Simulation summary

## unmodified NiAl (110) surface, ordered monolayer of the amine C12H27N (R-NH2 → RNH2*, R = dodecyl), packing density 4.33 molecules/nm², 1 per supercell
rev-vdW-DF2 results
remark: this kind of calculation missed its lab check; such tilts were far too large
inclination of the molecular tails to the surface normal: 39 deg

## Ir(111) with a quarter monolayer of O adsorbed at fcc hollows in a (2×2) pattern, Cl atom (bonded to Mo; Cl-Mo 2.26 Å; one of 2 alike) of intact adsorbed MoCl5, surface concentration Γ = 0.98 nm⁻²
r²SCAN+rVV10 results
remark: may be in another magnetic state; at best metastable, as a reacted form is lower; a bond of the surface opens
height above the topmost non-hydrogen atom of the adsorbate-free surface: 3.2 angstrom

## amorphous ternary oxide containing indium and zinc in a mole ratio of 1 to 3, Zn atom (neighbours O at 1.95, 1.99 and 2.07 Å; H at 1.62 Å; nearest metal Zn at 2.74 Å; 1.62 Å from the defect) at an O vacancy with one H 3.2 Å away (charge -1; as H on metal; the missing O was bonded to 4 Zn; the metals nearest to the vacant site are Zn at 1.5 Å, Zn at 1.6 Å, Zn at 2.0 Å, Zn at 2.7 Å and Zn at 3.2 Å)
HSE06 on r²SCAN geometries results
remark: such values missed their lab check; a learned potential made the glass; it may ionize in a larger cell; metals trap two of the electrons, and in HSE06 such forms are almost never as stable as charge +1; the sign means little, as η is near 1
⁶⁷Zn quadrupole coupling C_Q (eQV_zz/h): 12.3 MHz
η (EFG): 0.91

## cubic InP in F$\bar{4}$3m, No. 216, Se$_{P}$-Be$_{In}$ pair, charge 0, atom: Se with 1 Be at 2.47 Å and 3 In at 2.71 Å, part of the defect
r²SCAN ΔSCF results
remark: such values missed their lab check, which had only other elements; one k-point can split like atoms by about 0.3 eV
Se 3d XPS chemical shift vs. Se on the P site (q = +1): -0.33 eV
initial-state Se 3d binding-energy shift with respect to the Se_P defect with charge +1: -0.34 eV
final-state screening term in ΔE$_B$(Se 3d) relative to Se_P(q = +1): 0.01 eV

## iridium oxide IrO$_2$ in P4$_2$/mnm, No. 136, Fe$_{O}$
r²SCAN results
remark: not checked against measurements
defect formation energy of dissolved Fe, chemical potentials set by bulk Fe and O$_2$: 4.25 eV

## the first transition state in the aqueous cleavage of the Ti-O bond of Ti(OH)3-OTi(OH)3 (a cluster model of TiO2) by acetic acid, 3 further explicit waters, etchant at 1 mol/L, a path on which the metal first binds the new group; at this point: Ti-O forms
B3LYP-D4/C-PCM results
Ti–O(leaving group) distance: 1.950 angstrom
imaginary-mode frequency ν$_i$ (magnitude): 191 cm^-1
interatomic distance r(Ti-O) for the developing bond: 2.444 angstrom
angle θ between the incipient bond and the bond to the leaving group (LG): 79 deg

## tetragonal PbTiO$_3$, Ca$_{Ti}$
HSE results
Ca–O nearest-neighbour bond length for charge 0: 2.21 angstrom
off-center displacement of Ca (charge state 0): 0.07 angstrom
Ca–O nearest-neighbour bond length for charge -2: 2.18 angstrom
off-center displacement of Ca (charge state -2): 0.13 angstrom

## anatase TiO$_2$(001) hydroxylated to 4.7 terminal OH groups/nm², Ti atom (in HI2OTi; bonded to O and 2 I, and to 2 O of the surface) of the adsorbed product of the step O-TiI3* + H2O → O-TiI2(OH)* + HI (earlier: TiI4 binds at O-H and loses I as HI), surface concentration Γ = 0.78 nm⁻²
HSE06 ΔSCF on r²SCAN+rVV10 geometries results
remark: its lab check passed, but had no case like this; the real surface's full reconstruction is left out; the product may have lower forms; less sure for a transition metal in a compound
Ti 2p3/2 relative binding energy (substrate line set to zero): -1.05 eV

## bare Co(0001), C atom (bonded to 3 H and N; one of 2 alike) of intact adsorbed 1,3-dimethylimidazol-2-ylidene, coverage 1.19 per nm²
r²SCAN ΔSCF on r²SCAN+rVV10 geometries results
remark: not checked against measurements
initial-state part of the C 1s shift (relative to C bonded to 3 H and N in gaseous IMe, after adding the adsorbate-free surface's work function): 1.79 eV

## uncovered (0001) face of ruthenium, band of the antisymmetric deformation of CH3 bonded to three Ru (2 modes per cell) at the reacting site after the step SiMe3* → SiMe2* + Me* (earlier: SiMe3(NMe2) dissociates at its bond to NMe2), cell area 1.0 nm²
rev-vdW-DF2 results
remark: not checked against measurements; the product may have lower forms
integrated IR absorption intensity per cell, polarised along the surface normal: 0.0 km/mol

## Mo(CH$_3$)Cl$_3$ + H → MoCl$_3$ + CH$_4$ reaction with all species adsorbed on Mo(111)
optB88-vdW//rev-vdW-DF2 results
remark: this method puts whole depositions too far uphill
ΔE$_{rxn}$ (species adsorbed separately): -0.35 eV

## HfZrO4 in Pc, Sr on Hf's site next to Y on Hf's site, polar orthorhombic phase, Hf and Zr in alternate (001) planes, charge 0, spin 1/2, about C1 symmetry, nucleus: Zr with 7 O at 2.06 to 2.23 Å, 2.13 Å from the atom with the most spin
HSE results
remark: a lower, rearranged state exists; the isotropic part is numerically unsure by about 3 MHz; the isotropic part lacks core polarization
smallest-magnitude principal value of the ⁹¹Zr hyperfine tensor: 12.5 MHz
A(⁹¹Zr) principal value (middle in magnitude): 13.7 MHz
largest-magnitude principal value of the ⁹¹Zr hyperfine tensor: 14.2 MHz

## theta-Al$_2$O$_3$ in C2/m, No. 12, N$_{O}$-N$_{O}$ pair, ground-state configuration in each charge state
HSE results
remark: not checked against measurements
minimum principal component of the elastic dipole tensor, charge state +2, Fermi level at the valence band maximum (positive for expansion): -1.1 eV
intermediate principal component of the defect elastic dipole in charge state +2, Fermi energy at the valence-band maximum, positive for a defect that expands the host: 13.0 eV
elastic dipole tensor, max. principal value (q = +2, E$_F$ at VBM, > 0 for expansion): 18.1 eV

## α-cristobalite SiO$_2$(101) slab terminated by 2.4 Me3SiO and 2.4 OH groups per nm² of surface, C atom (in a molecule with no bond to the surface; bonded to 3 H and C) of intact adsorbed BuOH, surface concentration Γ = 0.61 nm⁻²
r²SCAN+rVV10 results
remark: one of several forms of this termination
bonded C–H distance: 1.09 angstrom
C-C bond distance: 1.52 angstrom
height above the topmost non-hydrogen atom of the adsorbate-free surface: 1.3 angstrom

## Ge(100)-(2×1) passivated with one I per dimer atom (two per dimer), etch step (*Ge)2(*GeI)GeI + H2O(g) + H2O(g) → (*Ge)2(*GeI)Ge(OH) + HI(g) + H2O(g) (H2O replacing I, with a second H2O as the proton's relay), 1.28 nm² surface cell
r²SCAN+rVV10 results
remark: this method missed its lab check on barriers; the saddle covers only part of the step
intrinsic barrier from the adsorbed state: 0.88 eV
ΔE$_{TS}$ (relative to the separated reactants): 0.26 eV
reverse barrier from an intermediate: 0.66 eV
overall activation energy with desorption included, taken as the largest climb from any state to a later one: 1.30 eV

## splitting of surface-bound Si$_2$H$_6$ into 2 surface-bound SiH$_3$ fragments on rhodium(211) with a pre-existing chlorine coverage of 5.6 atoms per nm², surface cell area 1.07 nm²
RPBE//rev-vdW-DF2 results
remark: an adsorbed state may be short-lived; only a state on top of the layer, and a chemisorbed one may have been missed; it may split as it lands; the path may rise further; only an estimate, as no saddle converged; the reactant is unbound in this method, so this means little
forward barrier E$_a$,fwd, referenced to the adsorbed reactant: 0.47 eV

## aqueous-phase reaction of HF$_2$⁻ with SiH$_2$(SiH$_3$)-SiH$_3$ (Si cluster model) that breaks the Si-Si bond, 6 extra explicit H2O, [etchant] = 1 M, direct, adduct-free alternative to the lowest pathway found
ωB97M-V/SMD//B3LYP-D4 results
remark: this method missed its lab check; rough, as a constrained structure stands in for a saddle
Δ‡G at 25 °C (greatest increase from the reactants or any preceding local minimum): 111.5 kJ/mol

## Nb in Im$\bar{3}$m, No. 229, chromium–vacancy pair moving on the niobium sublattice, path: the lowest for long-range travel
r²SCAN results
remark: an unconfirmed saddle; the same calculation in PBEsol missed its lab check
pressure derivative of the migration barrier, dE_m/dP: 2.9 Å3
biaxial strain sensitivity of the activation energy for migration, (110) plane, tension positive, signed minimum over orientations: -92 meV/%
maximum ∂E$_m$/∂ε$_{biax}$ over orientations, (110) plane, tensile strain positive: 63 meV/%
strain sensitivity of the diffusion (migration) barrier, ∂E$_m$/∂ε, uniaxial stress along [100], tension positive: -9 meV/%

## BP (F-43m) with Ge on 1.56% of the P sites (6.7×10²⁰ cm⁻³), periodic array of neutral dopants, at the undoped r2SCAN lattice, no spin-orbit coupling
LAK on r²SCAN geometries results
remark: the same calculation in HSE06 missed its lab check
calculated band-gap change ΔE$_g$ for jellium hole doping of the pure host to the same carrier concentration: 0.010 eV
Drude effective mass of the pure host with as many valence-band holes on a homogeneous negative background: 0.399 m₀
unscreened plasma energy of the undoped host at the same hole concentration with a jellium background: 1.52 eV

## monoclinic HfO2 in P21/c, interstitial Mg, charge +2, no free-carrier scattering, averaged over directions
HSE06 (partly with r²SCAN force constants) + T-matrix and Boltzmann transport results
remark: the same calculation in r2SCAN missed its lab check on dopants that give free carriers; the defect's scattering is probably a little low; the host's anharmonic force constants fit less well than usual
lattice thermal conductivity (LTC) with 1 × 10^17 defects/cm^3 at room temperature: 13.1 W/mK
lattice thermal conductivity κ$_L$ (300 K, 1e18 defects/cm³): 13.0 W/mK
phonon thermal conductivity at room temperature and a defect density of 1 × 10¹⁹ cm⁻³: 12.7 W/mK
300 K lattice thermal conductivity at a defect density of 1E20 cm-3: 10.7 W/mK
phononic thermal conductivity at room temperature with 1 × 10²¹ defects per cubic centimetre: 6.06 W/mK

## Ti$_3$SiC$_2$ in P6$_3$/mmc, No. 194, H$_{i}$ migration
RPBE on rescaled r²SCAN geometries results
remark: not checked against measurements
migration energy for three-dimensional diffusion excluding zero-point energy: 1.20 eV
activation energy for three-dimensional migration including r2SCAN zero-point energy: 1.35 eV

## Si(111) with one Cl on each top Si atom, etch step (*Si)3SiCl + Br2(g) → (*Si)2SiBrCl + *SiBr (Br2 breaking the Si-Si back bond), 1.15 nm² surface cell
r²SCAN+rVV10 results
zero-point energy correction to the pre-reaction adsorption energy: 0.01 eV

## distorted cubic TaN(100) without adsorbates, Ru atom (bonded to 4 O, and to N of the surface) of intact adsorbed RuO4, surface concentration Γ = 0.65 nm⁻²
r²SCAN ΔSCF on r²SCAN+rVV10 geometries results
remark: not checked against measurements; the thin slab distorts; the surface is metastable, as it has a lower form; partly dissociated, with a bond stretched by over 18%; may be in another magnetic state; the slab is probably too thin, so it may be 0.4 eV off; a bond of the surface opens; less sure for a transition metal in a compound
work-function-corrected Ru 3d5/2 binding energy shift vs. Ru with 4 bonded O neighbours in RuO$_4$ vapour (Φ of the adsorbate-free surface added): -12.78 eV
Ru 3d5/2 binding-energy shift excluding final-state relaxation, with the pre-adsorption surface work function added (reference: Ru bonded to 4 O in gas-phase RuO$_4$): -8.58 eV
final-state (FS) term of the Ru 3d5/2 CLS (ref. Ru bound to 4 O in RuO$_4$ gas, adsorbate-free surface WF added): -4.20 eV

## fluorinated bixbyite In2O3(111), with 3.4 F per nm², ligand transfer F* + Al(CH3)3 → CH3* + AlF(CH3)2, which hands CH3 to a top In atom (originally bonded to 3 O and 3 F; already with 2 CH3 in place of as many F; already 2.7 Å from its original site), 1.78 nm² cell
HSE06-D3(BJ)//r²SCAN+rVV10 results
remark: not checked against measurements; other bonds change too
reaction energy from the separated reactants to the separated products: -0.70 eV
energy change from the separated reactants to the products as adsorbed, desorption not included: -3.54 eV
product desorption energy: 2.85 eV

## hexagonal GaN, Nb$_{Ga}$, charge 0, spin 1, about C3v symmetry, nucleus: Ga with 4 N at 1.94 to 1.97 Å, 3.09 Å from the atom with the most spin, mean of 3 alike
HSE results
e²qQ/h for ⁶⁹Ga: -5.94 MHz
quadrupole asymmetry parameter: 0.22
net unpaired spin inside the atomic Voronoi polyhedron: 0.015 electrons
s-orbital spin population in the atom's PAW sphere: 0.005 electrons
spin-up minus spin-down p occupation in the atom's PAW sphere: 0.003 electrons
N$_d$↑ − N$_d$↓ in the atom's PAW sphere: 0.003 electrons

## AbC AcB-stacked HfSSe on HfS$_2$, with HfSSe ordered Se-Hf-S from the bottom, stacking listed bottom to top, anions in uppercase, layers strained to a common in-plane lattice constant
HSE06 on r²SCAN+rVV10 geometries results
remark: not checked against measurements
calculated energy band gap: 1.41 eV

## w-AlN, Y$_{Al}$-B$_{Al}$ pair, charge -1, spin 1/2, about Cs symmetry, nucleus: Y with 5 N at 2.16 to 2.62 Å, part of the defect, 3.17 Å from the atom with the most spin
r²SCAN on HSE06 geometries results
remark: the isotropic part lacks core polarization
⁸⁹Y isotropic hyperfine coupling constant: -17.5 MHz
A$_{dip}$(⁸⁹Y) (A∥ = A$_{iso}$ + 2A_dip): -0.67 MHz

## rock-salt MgO, N$_{O}$-B$_{Mg}$ pair, charge -2, atom: B with 1 N at 1.34 Å and 4 Mg at 2.50 to 2.51 Å, part of the defect
PBEsol ΔSCF on r²SCAN geometries results
remark: such values missed their lab check, which had only other elements
B 1s XPS chemical shift vs. B on the Mg site (q = +1): -6.07 eV

## clean GaAs(110) (ε$_∥$ = +1.5%), reaction Ga(CH3)3(g) → Ga(CH3)2* + CH3* (dissociative adsorption; Ga(CH3)2 goes to the As atom and CH3 to the Ga atom) at two bonded surface atoms (bare Ga and bare As), 1.39 nm² surface cell
r²SCAN+rVV10 results
length of the newly formed Ga-As bond in the product: 2.42 angstrom
length of the newly formed C-Ga bond in the product: 1.97 angstrom

## a-Si$_3$N$_4$ with 4.3 NH$_2$/nm² and 4.3 NH/nm², etch step (*N)2(*NH)Si(NH2) + HF(g) + H2O(g) → (*N)2SiF(NH2)···*NH2 + H2O(g) (HF adding across the Si-N back bond (to *NH), with H2O as the proton's relay), Si site (starting bonds N 1.71, N 1.71, N 1.81, N 1.85 Å), cell area 1.16 nm²
r²SCAN+rVV10 results
remark: one patch of a glass that a learned potential made; one site of one small amorphous model; the surface is metastable, as it has a lower form
vacuum-aligned HOMO level of the starting slab: -4.52 eV
slab LUMO energy vs. vacuum before the reaction step: -0.78 eV

## V_O + H near the interface of amorphous HfO$_2$ on single-layer WS$_2$, distance from interface 1 into the amorphous HfO$_2$: 1.1 Å
HISS results
remark: one site in one model; not checked against measurements
energy required to remove the H atom to a free neutral atom at fixed defect charge +1: 3.80 eV

## amorphous Al2O3 on bixbyite In2O3(001), O atom (bonded to 4 Al at 1.86 to 1.95 Å; 5.0 Å from the defect's centre; 5.2 Å into the amorphous Al2O3 from the interface) at an O vacancy (charge +2; 1.9 Å into the amorphous Al2O3 from the interface) in a stack
r²SCAN ΔSCF on HSE06 geometries results
remark: atoms' shifts narrowly missed their lab check; one small model of the interface; includes a wider rearrangement of the stack
O 1s chemical shift relative to the same atom in the absence of the defect: 1.50 eV